DFT results

With scalar-relativistic Hartree-Fock, we obtain for an isolated Mg⁰–Co⁰ atom pair (lowest electronic state found, head-on collision, by centre-of-mass energy) (remark: not checked against measurements) a distance of closest approach (at 3 eV) of 2.042 Å, a distance of closest approach (at 10 eV) of 1.486 Å, a distance of closest approach (at 30 eV) of 1.156 Å, a distance of closest approach (at 100 eV) of 0.881 Å, a distance of closest approach (at 300 eV) of 0.646 Å and a distance of closest approach (at 1000 eV) of 0.4304 Å.

Calculations on an isolated pair of neutral Br and Sb atoms (lowest electronic state found, head-on collision, by centre-of-mass energy) with scalar-relativistic CCSD(T) (remark: not checked against measurements) yield a distance of closest approach (at 1000 eV) of 0.678 Å and a distance of closest approach (at 3000 eV) of 0.4767 Å.